Compound & Space group & Case & Functional & Remark & Result \\
\hline
Cs2SnWN4 & #82 & - & r2SCAN+rVV10 & - & formation energy -0.48 eV/atom \\
Ni2SnSb & #187 & - & r2SCAN+rVV10 & - & shear modulus 62 GPa; Young's modulus 161 GPa \\
Pt9ZnAl17 & #119 & - & r²SCAN & - & formation energy -0.93 eV/atom \\
TlAgZnSiS4 & I-4 & - & r2SCAN+rVV10 & - & shear modulus 14 GPa; Young's modulus 38 GPa \\
CuAl2PN4 & I-4 & (213) surface & r2SCAN+rVV10 & may be polar & surface energy 2.71 J/m2 \\
TlCu4Ni2Se4 & #12 & - & r²SCAN & - & formation energy -0.16 eV/atom \\
Ni10O9 & #166 & - & r²SCAN & - & density 6.94 g/cm³; energy above competing phases 49 meV/atom; cohesive energy 4.85 eV/atom \\
Ag3SbSe4 & #121 & - & r2SCAN+rVV10 & - & calculated band gap 0.00 eV \\
ZrAl4C4 & #164 & - & HSEsol & - & calculated band gap 0.33 eV \\
ScGaTe3 & #62 & - & r²SCAN & - & density 5.07 g/cm³; energy above competing phases -14 meV/atom; cohesive energy 3.67 eV/atom \\
RbNaCa2I6 & #162 & - & r2SCAN+rVV10 & - & bulk modulus 11 GPa \\
Mg2GeSiN4 & #7 & - & r2SCAN+rVV10 & - & bulk modulus 176 GPa \\
Mn7Pt24Bi & Pm-3m & - & r²SCAN & - & volume 15.3 Å³/atom \\
KSr2Y2ZrSb2S2Cl & #129 & - & r²SCAN & - & volume 28.2 Å³/atom \\
Cs4PtSn9 & #13 & - & r2SCAN+rVV10 & - & shear modulus 3 GPa; Young's modulus 8 GPa \\
LuCu3O6 & #12 & - & r²SCAN & - & shear modulus 55 GPa; Young's modulus 145 GPa \\
LiB3N & P-3m1 & - & r²SCAN & - & formation energy -0.45 eV/atom \\
Pr2Ni2Br & #194 & - & r2SCAN+rVV10 & - & volume 23.3 Å³/atom \\
Pb2(BF4)F3 & #2 & - & r2SCAN+rVV10 & - & formation energy -2.84 eV/atom \\
Mg3Ta8Os3Ir5Al3Sn5 & R3m & - & r²SCAN & - & shear modulus 86.7 GPa; Young's modulus 226 GPa \\
ZnSc4Ga2GeS12 & #4 & - & r²SCAN & - & shear modulus 20 GPa; Young's modulus 52 GPa \\
Cd2ZnO3 & Imm2 & Na on Cd's site & the study of a defect (r2SCAN, against HSE06's band edges, with one trapped carrier's self-interaction removed) & - & defect's formation energy in mid-gap, under the growth that favours it 1.18 eV \\
Gd3TiO5N & #36 & - & HSE & - & calculated least direct gap 4.52 eV; calculated band gap with spin-orbit coupling 4.34 eV; density 7.20 g/cm³; energy above competing phases 34 meV/atom \\
Zn4GeS6 & #122 & (110) surface & r²SCAN & - & ionization potential 6.42 eV \\